First-principles data

| formula | symmetry | functional | result | experiment |
|---|---|---|---|---|
| Bi2SnRb2 | Ibam, #72 | r2SCAN+rVV10 | density 5.25 g/cc; E_hull (compound itself excluded from the hull) 24 meV per atom; energy of cohesion 2.42 eV/atom | - |
| LuTl2SbS4 | R-3m, #166 | r²SCAN | density 6.77 g/cc; energy of cohesion 3.88 eV/atom | - |
| VKBr6 | R-3, #148 | r2SCAN+rVV10 | density 4.13 g/cc; E_hull (compound itself excluded from the hull) 59 meV per atom; energy of cohesion 2.88 eV/atom | - |
| HgAsO3 | P-31m, #162 | r²SCAN | density 6.84 g/cc; E_hull (compound itself excluded from the hull) -24 meV per atom; energy of cohesion 3.43 eV/atom | - |
| InNi3C | Pm-3m, #221 | PBEsol | density 9.01 g/cc; density of states at the Fermi energy 0.44 per eV per atom | - |
| GaPd | P213, #198 | LDA | density 10.36 g/cc; density of states at the Fermi energy 0.26 per eV per atom | - |
| magnesium sulfate (MgSO4) | I41/amd, #141 | r²SCAN | density 3.27 g/cc; E_hull (compound itself excluded from the hull) 73 meV per atom; energy of cohesion 4.72 eV/atom | MgSO4 (orthorhombic): density = 2.908 g/cm³ (calculated from unit cell, X-ray); MgSO4 (phase not stated): cohesive energy = 2708.1 kJ/mol, or 4.6779 eV per atom (298.15 K, atomisation enthalpy at 298 K) |
| PdMg2BaH8 | P-3m1, #164 | r2SCAN+rVV10 | density 3.81 g/cc; E_hull (compound itself excluded from the hull) 114 meV per atom; energy of cohesion 2.69 eV/atom; density of states at the Fermi energy 0.10 per eV per atom | - |
| CsLiHfSe3 | Cmcm | r2SCAN+rVV10 | density 5.78 g/cc; energy of cohesion 4.44 eV/atom | - |
| Nb3As2Se5 | P42/mnm | r²SCAN | density 7.12 g/cc; E_hull (compound itself excluded from the hull) 64 meV per atom; energy of cohesion 4.55 eV/atom | - |
| Mg6Y5Ba2 | I4/mmm, #139 | PBEsol | density 3.66 g/cc; density of states at the Fermi energy 1.24 per eV per atom | - |
| LuAgS2 | R3m, #160 | r2SCAN+rVV10 | density 6.49 g/cc; energy of cohesion 4.97 eV/atom | - |